With r²SCAN+D3(BJ)-ATM, we obtain for Ge1 Li2 Ra1 Se4 (space group I-42m) (-1.6% (001) biaxial strain) an energy relative to the unstrained cell of 2.943 meV/atom and a mean in-plane stress, positive in tension of -1.116 GPa.
With PET-MAD-S 1.6 (machine-learned potential), we obtain for Ag1 Hf1 Zn1 Zr1 (space group P4mm) (remark: doubtful: it relaxed to a cell whose proportions differ from the given one's by over 8%) an elastic constant C44 of 52.19 GPa, a Poisson's ratio (Hill average) of 0.333, a longitudinal speed of sound in a polycrystal of 4.006 km/s, a transverse speed of sound in a polycrystal of 2.007 km/s and an elastic Debye temperature of 250.7 K.
Calculations on Cd4 Mg1 Se5 (space group R3m) with SCAN+rVV10 (remark: doubtful: it includes the strain energy of another functional's geometry) yield an energy of formation of -0.82 eV/atom.
Calculations on Ba1 O18 Pb2 V6 (space group C2) with vdW-DF2 yield a theoretical band gap of 2.70 eV.
With revTPSS, we obtain for C2 Fe2 La1 (space group I4/mmm) a theoretical band gap of 0.00 eV.
With r²SCAN, we obtain for Ir1 Rh1 Si2 Zn4 (space group P-6m2) a theoretical band gap of 0.00 eV.
Calculations on half-Heusler TiIrAs (space group F-43m) with RPA@r²SCAN yield an energy of formation of -0.85 eV/atom.
Calculations on CaTeF6 (space group C2/m) with SevenNet-l3i5 (machine-learned potential) yield a volume of 19.9 Å³/atom.